Cl<sub>3</sub>K [P2/m] was studied in DFT (r2SCAN), where its density equals 1.85 g/cm3 and its atomization energy per atom equals 2.36 eV per atom.
Br<sub>2</sub>Gd<sub>2</sub>Ge [P-3m1] was studied in r²SCAN+rVV10, where its E<sub>f</sub> equals -1.64 eV per atom.
Within r²SCAN+rVV10, PtPb2 [Fm-3m] is found to have an atomic volume of 25.2 Å3/atom.
LiMg<sub>3</sub>O<sub>5</sub>Sc [R3m] was studied in DFT (r2SCAN), where its shear modulus equals 41 GPa and its Young's modulus equals 108 GPa.
AgSTl [P4/nmm] was studied in DFT (r2SCAN), where its calculated bandgap energy equals 0.86 eV.
Within PBEsol+DMFT at 600 K, paramagnetic, La2NiCoO6 [R-3] (double counting: following, kelvin: 600) is found to have a DMFT band gap in the paramagnetic phase of 0.4 eV, a largest long-lived local moment along one axis in paramagnetic DMFT of 1.7 μ_B and a largest unscreened (instantaneous) local moment along one axis within DMFT of 1.79 μ_B.
CaCd<sub>2</sub>In<sub>2</sub>P<sub>4</sub> [P-3m1] was studied in DFT (r2SCAN), where its density equals 4.66 g/cm3, its energy relative to competing phases equals 91 meV per atom and its atomization energy per atom equals 2.98 eV per atom.
YFeI [P63/mmc] was studied in r²SCAN+rVV10 (remark: the magnetic order is undecided), where its total magnetic moment per atom equals 0.40 μB/atom.
Within HSEsol, Na<sub>2</sub>S<sub>3</sub>Sn [C2/m] is found to have a calculated minimum vertical gap between the valence and conduction bands of 2.83 eV, a density of 3.48 g/cm3 and an energy relative to competing phases of -38 meV per atom. Experiment gives Na2S3Sn (α (low-temperature), monoclinic, C2/c) a density of 3.43 g/cm³ (calculated from X-ray cell).
NiPt<sub>2</sub>Si [Fmmm] was studied in DFT (r2SCAN), where its shear modulus equals 64.2 GPa and its Young's modulus equals 176 GPa.
Within PBEsol+DMFT at 600 K with a fixed double counting, paramagnetic, MnMoP [P-62m] (double counting: fixed, kelvin: 600) is found to have a paramagnetic DMFT band gap of 0.0 eV, a DMFT mass enhancement 1/Z of 1.7, a γ<sub>DMFT</sub> per f.u. of 22.9 mJ/(mol K²), a largest long-lived local moment along one axis in paramagnetic DMFT of 1.1 μ_B and a largest unscreened (instantaneous) local moment along one axis within DMFT of 2.21 μ_B.
β-NOTa [P2<sub>1</sub>/c] was studied in DFT (r2SCAN), where its B<sub>0</sub> equals 292 GPa.